Calculations on MgAl$_{2}$SiAs$_{4}$ (I-4, no. 82) with r2SCAN+rVV10 yield a volume per atom of 22.9 A^3/atom.